When the reaction of adsorbed WOF$_{4}$ with adsorbed AlH$_{3}$ to form adsorbed AlH$_{3}$F and WOF$_{3}$ on W(110) is calculated with harmonic transition-state theory on r2SCAN+rVV10//rev-vdW-DF2 (remark: the same calculation in rev-vdW-DF2 missed its lab check on barriers), the lg(k$_{f}$/s⁻¹) at 200 °C, site-normalised, unit coverages is 8.0, the lg(k$_{f}$/s⁻¹) at 300 °C, site-normalised, unit coverages is 8.7, the lg(k$_{f}$/s⁻¹) at 400 °C, site-normalised, unit coverages is 9.2 and the common logarithm of the rate constant of the back reaction in s⁻¹ per site, at 300 °C and unit coverages is -6.7.
We ran harmonic transition-state theory on RPBE//rev-vdW-DF2 on cleavage of bromine from surface-bound SiH$_{2}$Br, with SiH$_{2}$ and Br both staying adsorbed, on Mo$_{3}$Si(110) terminated by silicon and found that its log₁₀ of the forward rate constant k$_{f}$ (s⁻¹) at 200 °C is 11.6, its log₁₀ of the forward rate constant k$_{f}$ (s⁻¹) at 300 °C is 11.7, its log₁₀ of the forward rate constant k$_{f}$ (s⁻¹) at 400 °C is 11.8 and its common logarithm of the rate constant of the back reaction in s⁻¹ per site, at 300 °C and unit coverages is 11.1.
We ran harmonic transition-state theory on RPBE//rev-vdW-DF2 on the reaction Ru(CH3C(O)CHC(CH2)O)(acac)(CO)2* → Ru(acac)(CO)2* + CH3C(O)CHC(CH2)O* on Ru(10-15) (acac: acetylacetonate) (remark: the barrier may be far too high, as the path may not begin at the reactant's lowest pose) and found that its log₁₀ of the forward rate constant k$_{f}$ (s⁻¹) at 200 °C is 9.2, its log₁₀ of the forward rate constant k$_{f}$ (s⁻¹) at 300 °C is 9.8, its log₁₀ of the forward rate constant k$_{f}$ (s⁻¹) at 400 °C is 10.3 and its common logarithm of the rate constant of the back reaction in s⁻¹ per site, at 300 °C and unit coverages is -4.9.
We ran harmonic transition-state theory on rev-vdW-DF2 on the decomposition of chemisorbed or physisorbed CH$_{3}$N(C)CH$_{2}$CH to surface-bound CH$_{3}$N(C)CH$_{2}$C and H on Al/Co-terminated CoAl(110) (remark: this method missed its lab check on barriers; the program warned about an electronic state) and found that its log₁₀ of the forward rate constant k$_{f}$ (s⁻¹) at 200 °C is 12.8, its log₁₀ of the forward rate constant k$_{f}$ (s⁻¹) at 300 °C is 12.9, its log₁₀ of the forward rate constant k$_{f}$ (s⁻¹) at 400 °C is 12.9 and its common logarithm of the rate constant of the back reaction in s⁻¹ per site, at 300 °C and unit coverages is 6.5.
When the reaction CH3NCH* → CH3N* + CH* on Si-terminated ZrSi2(021) (axes c < a < b) is calculated with harmonic transition-state theory on r2SCAN+rVV10//rev-vdW-DF2 (remark: the same calculation in rev-vdW-DF2 missed its lab check on barriers), the log₁₀ of the forward rate constant k$_{f}$ (s⁻¹) at 200 °C is 2.5, the log₁₀ of the forward rate constant k$_{f}$ (s⁻¹) at 300 °C is 4.3, the log₁₀ of the forward rate constant k$_{f}$ (s⁻¹) at 400 °C is 5.6 and the common logarithm of the rate constant of the back reaction in s⁻¹ per site, at 300 °C and unit coverages is -5.7.
When the Langmuir–Hinshelwood step SiCH3* + H* → CH4* + Si* on Si-terminated NbSi2(10-12) is calculated with harmonic transition-state theory on rev-vdW-DF2 (remark: this method missed its lab check on barriers), the lg(k$_{f}$/s⁻¹) at 200 °C, site-normalised, unit coverages is -10.3, the lg(k$_{f}$/s⁻¹) at 300 °C, site-normalised, unit coverages is -6.2, the lg(k$_{f}$/s⁻¹) at 400 °C, site-normalised, unit coverages is -3.3 and the common logarithm of the rate constant of the back reaction in s⁻¹ per site, at 300 °C and unit coverages is -2.3.
We ran harmonic transition-state theory on rev-vdW-DF2 on the reaction Ir(acac)* → Ir(CH3C(O)CHC(CH2)O)* + H* on Al/Ir-terminated IrAl(110) (acac: acetylacetonate) (remark: this method missed its lab check on barriers) and found that its log₁₀ of the forward rate constant k$_{f}$ (s⁻¹) at 200 °C is 6.9, its log₁₀ of the forward rate constant k$_{f}$ (s⁻¹) at 300 °C is 7.9, its log₁₀ of the forward rate constant k$_{f}$ (s⁻¹) at 400 °C is 8.6 and its common logarithm of the rate constant of the back reaction in s⁻¹ per site, at 300 °C and unit coverages is 3.6.
When the reaction RuCl2(CO)3* + AlCl2* → RuCl(CO)3* + AlCl3* on Al-terminated RuAl(100) is calculated with harmonic transition-state theory on rev-vdW-DF2 (remark: this method missed its lab check on barriers; no saddle, as the path falls straight to the products), the lg(k$_{f}$/s⁻¹) at 200 °C, site-normalised, unit coverages is 11.9, the lg(k$_{f}$/s⁻¹) at 300 °C, site-normalised, unit coverages is 12.0, the lg(k$_{f}$/s⁻¹) at 400 °C, site-normalised, unit coverages is 12.0 and the common logarithm of the rate constant of the back reaction in s⁻¹ per site, at 300 °C and unit coverages is 2.2.
We ran harmonic transition-state theory on RPBE//rev-vdW-DF2 on the surface reaction SiCl$_{3}$I* → SiCl$_{3}$* + I* on the Si-terminated PtSi(011) surface (axes b < a < c) (remark: the reactant is unbound in this method, so this means little) and found that its log₁₀ of the forward rate constant k$_{f}$ (s⁻¹) at 200 °C is 7.4, its log₁₀ of the forward rate constant k$_{f}$ (s⁻¹) at 300 °C is 8.3 and its log₁₀ of the forward rate constant k$_{f}$ (s⁻¹) at 400 °C is 8.9.
When the reaction Ti(NH2)Br* → Ti(NH)Br* + H* on N/Ti-terminated TiN(100) is calculated with harmonic transition-state theory on RPBE//rev-vdW-DF2 (remark: the barrier may be too low, as DFT didn't follow the whole path), the log₁₀ of the forward rate constant k$_{f}$ (s⁻¹) at 200 °C is 5.4, the log₁₀ of the forward rate constant k$_{f}$ (s⁻¹) at 300 °C is 6.7, the log₁₀ of the forward rate constant k$_{f}$ (s⁻¹) at 400 °C is 7.6 and the common logarithm of the rate constant of the back reaction in s⁻¹ per site, at 300 °C and unit coverages is 10.3.
We ran harmonic transition-state theory on optB88-vdW//rev-vdW-DF2 on the reaction between adsorbed Al(N(CH$_{3}$)$_{2}$)2 and adsorbed CuI that yields adsorbed Al(N(CH$_{3}$)$_{2}$)2I and an adsorbed Cu atom on the Al-terminated (001) surface of θ-CuAl$_{2}$ (remark: the same calculation in rev-vdW-DF2 missed its lab check on barriers) and found that its lg(k$_{f}$/s⁻¹) at 200 °C, site-normalised, unit coverages is 6.3, its lg(k$_{f}$/s⁻¹) at 300 °C, site-normalised, unit coverages is 7.2 and its lg(k$_{f}$/s⁻¹) at 400 °C, site-normalised, unit coverages is 7.9.
We ran harmonic transition-state theory on optB88-vdW//rev-vdW-DF2 on *COOH → *CO$_{2}$ + *H over Co(0001) (remark: the same calculation in rev-vdW-DF2 missed its lab check on barriers) and found that its log₁₀ of the forward rate constant k$_{f}$ (s⁻¹) at 200 °C is 4.7, its log₁₀ of the forward rate constant k$_{f}$ (s⁻¹) at 300 °C is 6.2, its log₁₀ of the forward rate constant k$_{f}$ (s⁻¹) at 400 °C is 7.3 and its common logarithm of the rate constant of the back reaction in s⁻¹ per site, at 300 °C and unit coverages is 1.5.
When the reaction Al(CH3CH(CH2)CH3)(CH3CH(CH3)O)* → Al(CH3CH(CH3)O)* + CH3CH(CH2)CH3* on Al-terminated γ-TiAl(110) is calculated with harmonic transition-state theory on r2SCAN+rVV10//rev-vdW-DF2 (remark: the same calculation in rev-vdW-DF2 missed its lab check on barriers; the slab's lower magnetic state isn't used), the log₁₀ of the forward rate constant k$_{f}$ (s⁻¹) at 200 °C is 2.2, the log₁₀ of the forward rate constant k$_{f}$ (s⁻¹) at 300 °C is 4.1, the log₁₀ of the forward rate constant k$_{f}$ (s⁻¹) at 400 °C is 5.4 and the common logarithm of the rate constant of the back reaction in s⁻¹ per site, at 300 °C and unit coverages is 11.4.
We ran harmonic transition-state theory on rev-vdW-DF2 on the reaction RhCp(CO)2* + O* → RhCp(CO)* + CO2* on Rh(111) precovered with 5.1 O per nm² (1.57 nm² cell) (remark: this method missed its lab check on clean surfaces' barriers; the barrier may be too high, as the path starts above the reactants' lowest state; may be too fast, as any rise to the separated fragments isn't counted) and found that its lg(k$_{f}$/s⁻¹) at 200 °C, site-normalised, unit coverages is -1.6, its lg(k$_{f}$/s⁻¹) at 300 °C, site-normalised, unit coverages is 1.0 and its lg(k$_{f}$/s⁻¹) at 400 °C, site-normalised, unit coverages is 2.8.
When the reaction CHNH* → CNH* + H* on Al-terminated Al3Ta(110) is calculated with harmonic transition-state theory on optB88-vdW//rev-vdW-DF2 (remark: the same calculation in rev-vdW-DF2 missed its lab check on barriers), the log₁₀ of the forward rate constant k$_{f}$ (s⁻¹) at 200 °C is -1.7, the log₁₀ of the forward rate constant k$_{f}$ (s⁻¹) at 300 °C is 0.9, the log₁₀ of the forward rate constant k$_{f}$ (s⁻¹) at 400 °C is 2.7 and the common logarithm of the rate constant of the back reaction in s⁻¹ per site, at 300 °C and unit coverages is 8.0.
We ran harmonic transition-state theory on RPBE//rev-vdW-DF2 on the step NH$_{3}$* + F* → NH$_{2}$* + HF* on the Ni-terminated δ-Ni$_{2}$Si(100) surface (axis setting b < a < c) and found that its lg(k$_{f}$/s⁻¹) at 200 °C, site-normalised, unit coverages is 0.4, its lg(k$_{f}$/s⁻¹) at 300 °C, site-normalised, unit coverages is 2.5, its lg(k$_{f}$/s⁻¹) at 400 °C, site-normalised, unit coverages is 4.1 and its common logarithm of the rate constant of the back reaction in s⁻¹ per site, at 300 °C and unit coverages is 11.3.
When the reaction NH3* + F* → NH2* + HF* on Si-terminated hexagonal MoSi2(10-11) is calculated with harmonic transition-state theory on rev-vdW-DF2 (remark: this method missed its lab check on barriers), the lg(k$_{f}$/s⁻¹) at 200 °C, site-normalised, unit coverages is 0.7, the lg(k$_{f}$/s⁻¹) at 300 °C, site-normalised, unit coverages is 2.7, the lg(k$_{f}$/s⁻¹) at 400 °C, site-normalised, unit coverages is 4.2 and the common logarithm of the rate constant of the back reaction in s⁻¹ per site, at 300 °C and unit coverages is 7.2.
We ran harmonic transition-state theory on r2SCAN+rVV10//rev-vdW-DF2 on the Ti(CH$_{3}$)$_{2}$Cl$_{2}$* + H* -> Ti(CH$_{3}$)Cl$_{2}$* + CH$_{4}$* step on the Al-terminated Al$_{3}$Ti(110) slab (remark: the same calculation in rev-vdW-DF2 missed its lab check on barriers) and found that its lg(k$_{f}$/s⁻¹) at 200 °C, site-normalised, unit coverages is 2.6, its lg(k$_{f}$/s⁻¹) at 300 °C, site-normalised, unit coverages is 4.5 and its lg(k$_{f}$/s⁻¹) at 400 °C, site-normalised, unit coverages is 5.8.
We ran harmonic transition-state theory on optB88-vdW//rev-vdW-DF2 on the reaction SiClF3* → SiF3* + Cl* on Si-terminated C54-TiSi2(111) (remark: the same calculation in rev-vdW-DF2 missed its lab check on barriers) and found that its log₁₀ of the forward rate constant k$_{f}$ (s⁻¹) at 200 °C is 4.5, its log₁₀ of the forward rate constant k$_{f}$ (s⁻¹) at 300 °C is 5.8, its log₁₀ of the forward rate constant k$_{f}$ (s⁻¹) at 400 °C is 6.7, its common logarithm of the rate constant of the back reaction in s⁻¹ per site, at 300 °C and unit coverages is 2.1 and its common logarithm of the reaction probability per molecule striking the surface from the gas at 300 °C is -7.2.
When the reaction CH3OH* → CH3O* + H* on Si-terminated Mo5Si3(110) is calculated with harmonic transition-state theory on RPBE//rev-vdW-DF2, the log₁₀ of the forward rate constant k$_{f}$ (s⁻¹) at 200 °C is 8.8, the log₁₀ of the forward rate constant k$_{f}$ (s⁻¹) at 300 °C is 9.4, the log₁₀ of the forward rate constant k$_{f}$ (s⁻¹) at 400 °C is 9.9, the common logarithm of the rate constant of the back reaction in s⁻¹ per site, at 300 °C and unit coverages is -0.6 and the common logarithm of the reaction probability per molecule striking the surface from the gas at 300 °C is -8.3.
When the reaction MoH2(EtCp)2* → MoH2(cyclo[C(CH2CH2)CHCHCHCH])(EtCp)* + H* on Mo(110) is calculated with harmonic transition-state theory on optB88-vdW//rev-vdW-DF2 (remark: the same calculation in rev-vdW-DF2 missed its lab check on barriers; it probably has a faster way to split), the log₁₀ of the forward rate constant k$_{f}$ (s⁻¹) at 200 °C is 5.5, the log₁₀ of the forward rate constant k$_{f}$ (s⁻¹) at 300 °C is 6.6, the log₁₀ of the forward rate constant k$_{f}$ (s⁻¹) at 400 °C is 7.5, the common logarithm of the rate constant of the back reaction in s⁻¹ per site, at 300 °C and unit coverages is 2.4 and the common logarithm of the reaction probability per molecule striking the surface from the gas at 300 °C is 0.0.
When SiIOC(CH$_{3}$)(CHC(CH$_{3}$)(O))(a) → SiOC(CH$_{3}$)(CHC(CH$_{3}$)(O))(a) + I(a) on NiSi$_{2}$ (111) with Si termination is calculated with harmonic transition-state theory on RPBE//rev-vdW-DF2 (remark: close to its periodic image, so may depend on the cell's size), the log₁₀ of the forward rate constant k$_{f}$ (s⁻¹) at 200 °C is 9.2, the log₁₀ of the forward rate constant k$_{f}$ (s⁻¹) at 300 °C is 9.8, the log₁₀ of the forward rate constant k$_{f}$ (s⁻¹) at 400 °C is 10.2 and the common logarithm of the rate constant of the back reaction in s⁻¹ per site, at 300 °C and unit coverages is 8.7.
When I loss from SiIN(C(CH$_{3}$)(NCH$_{3}$))(CH$_{3}$)* to give SiN(C(CH$_{3}$)(NCH$_{3}$))(CH$_{3}$)* + I* on the Ru/Si-terminated (110) facet of RuSi (CsCl prototype) is calculated with harmonic transition-state theory on rev-vdW-DF2 (remark: this method missed its lab check on barriers; the surface itself rearranges), the log₁₀ of the forward rate constant k$_{f}$ (s⁻¹) at 200 °C is 8.3, the log₁₀ of the forward rate constant k$_{f}$ (s⁻¹) at 300 °C is 9.0, the log₁₀ of the forward rate constant k$_{f}$ (s⁻¹) at 400 °C is 9.5 and the common logarithm of the rate constant of the back reaction in s⁻¹ per site, at 300 °C and unit coverages is 9.7.
When the reaction CHCHCC* → CHCC* + CH* on Cu(111) is calculated with harmonic transition-state theory on RPBE//rev-vdW-DF2, the log₁₀ of the forward rate constant k$_{f}$ (s⁻¹) at 200 °C is -8.1, the log₁₀ of the forward rate constant k$_{f}$ (s⁻¹) at 300 °C is -4.5, the log₁₀ of the forward rate constant k$_{f}$ (s⁻¹) at 400 °C is -1.9 and the common logarithm of the rate constant of the back reaction in s⁻¹ per site, at 300 °C and unit coverages is 9.4.
We ran harmonic transition-state theory on r2SCAN+rVV10//rev-vdW-DF2 on the decomposition of chemisorbed or physisorbed ScI$_{2}$ to surface-bound ScI and I on Al/Sc-terminated Al$_{3}$Sc(111) (remark: the same calculation in rev-vdW-DF2 missed its lab check on barriers) and found that its log₁₀ of the forward rate constant k$_{f}$ (s⁻¹) at 200 °C is 2.8, its log₁₀ of the forward rate constant k$_{f}$ (s⁻¹) at 300 °C is 4.5, its log₁₀ of the forward rate constant k$_{f}$ (s⁻¹) at 400 °C is 5.7 and its common logarithm of the rate constant of the back reaction in s⁻¹ per site, at 300 °C and unit coverages is 11.6.
We ran harmonic transition-state theory on rev-vdW-DF2 on the reaction CH4* → CH3* + H* on Al/Ni-terminated NiAl(110) precovered with 5.3 CH3 per nm² (A = 0.94 nm²) (remark: this method missed its lab check on clean surfaces' barriers) and found that its log₁₀ of the forward rate constant k$_{f}$ (s⁻¹) at 200 °C is -3.5, its log₁₀ of the forward rate constant k$_{f}$ (s⁻¹) at 300 °C is -1.0, its log₁₀ of the forward rate constant k$_{f}$ (s⁻¹) at 400 °C is 0.7, its common logarithm of the rate constant of the back reaction in s⁻¹ per site, at 300 °C and unit coverages is 5.5 and its log10 of the unblocked reaction probability per gas-surface encounter at 300 °C (no blocking by the layer) is -12.3.
When the reaction tmeda* → CH3N(CH3)CH2CHN(CH3)CH3* + H* on Si-terminated CoSi2(111) (tmeda: tetramethylethylenediamine) is calculated with harmonic transition-state theory on r2SCAN+rVV10//rev-vdW-DF2 (remark: the same calculation in rev-vdW-DF2 missed its lab check on barriers), the log₁₀ of the forward rate constant k$_{f}$ (s⁻¹) at 200 °C is 3.3, the log₁₀ of the forward rate constant k$_{f}$ (s⁻¹) at 300 °C is 5.0, the log₁₀ of the forward rate constant k$_{f}$ (s⁻¹) at 400 °C is 6.2, the common logarithm of the rate constant of the back reaction in s⁻¹ per site, at 300 °C and unit coverages is 2.6 and the common logarithm of the reaction probability per molecule striking the surface from the gas at 300 °C is 0.0.
When MoO(NH)Cl* → MoO(NH)* + Cl* on the Mo/N-terminated β-Mo$_{2}$N(001) surface is calculated with harmonic transition-state theory on r2SCAN+rVV10//rev-vdW-DF2 (remark: the same calculation in rev-vdW-DF2 missed its lab check on barriers; the program warned about an electronic state), the log₁₀ of the forward rate constant k$_{f}$ (s⁻¹) at 200 °C is 10.1, the log₁₀ of the forward rate constant k$_{f}$ (s⁻¹) at 300 °C is 10.6, the log₁₀ of the forward rate constant k$_{f}$ (s⁻¹) at 400 °C is 10.9 and the common logarithm of the rate constant of the back reaction in s⁻¹ per site, at 300 °C and unit coverages is 5.9.
When the reaction SiBrI3* → SiBrI2* + I* on Si-terminated TiSi(210) (axes b < c < a) is calculated with harmonic transition-state theory on rev-vdW-DF2 (remark: this method missed its lab check on barriers; an adsorbate has partly split; it probably has a faster way to split; further bonds break past the saddle), the log₁₀ of the forward rate constant k$_{f}$ (s⁻¹) at 200 °C is 10.7, the log₁₀ of the forward rate constant k$_{f}$ (s⁻¹) at 300 °C is 11.0 and the log₁₀ of the forward rate constant k$_{f}$ (s⁻¹) at 400 °C is 11.2.
When the reaction Ta(N(CH3)2)* + H* → Ta* + HN(CH3)2* on Si-terminated TaSi2(10-12) is calculated with harmonic transition-state theory on RPBE//rev-vdW-DF2 (remark: the saddle is only one stage's, and another may be higher; DFT didn't follow the whole path), the lg(k$_{f}$/s⁻¹) at 200 °C, site-normalised, unit coverages is -7.7, the lg(k$_{f}$/s⁻¹) at 300 °C, site-normalised, unit coverages is -4.0, the lg(k$_{f}$/s⁻¹) at 400 °C, site-normalised, unit coverages is -1.5 and the common logarithm of the rate constant of the back reaction in s⁻¹ per site, at 300 °C and unit coverages is 8.4.
We ran harmonic transition-state theory on r2SCAN+rVV10//rev-vdW-DF2 on the CH3CH2C(O)CHCCHCH* + O* → CH3CH2C(O)CHCCHC* + OH* step on the (211) surface of Ir (remark: the same calculation in rev-vdW-DF2 missed its lab check on barriers) and found that its lg(k$_{f}$/s⁻¹) at 200 °C, site-normalised, unit coverages is -3.6, its lg(k$_{f}$/s⁻¹) at 300 °C, site-normalised, unit coverages is -0.7, its lg(k$_{f}$/s⁻¹) at 400 °C, site-normalised, unit coverages is 1.4 and its common logarithm of the rate constant of the back reaction in s⁻¹ per site, at 300 °C and unit coverages is -1.5.
When CH$_{2}$NH* dissociation into CH$_{2}$* and NH* on the Co/Si-terminated CoSi(100) surface is calculated with harmonic transition-state theory on optB88-vdW//rev-vdW-DF2 (remark: the same calculation in rev-vdW-DF2 missed its lab check on barriers), the log₁₀ of the forward rate constant k$_{f}$ (s⁻¹) at 200 °C is -0.3, the log₁₀ of the forward rate constant k$_{f}$ (s⁻¹) at 300 °C is 2.1, the log₁₀ of the forward rate constant k$_{f}$ (s⁻¹) at 400 °C is 3.8, the common logarithm of the rate constant of the back reaction in s⁻¹ per site, at 300 °C and unit coverages is 3.0 and the common logarithm of the reaction probability per molecule striking the surface from the gas at 300 °C is -0.2.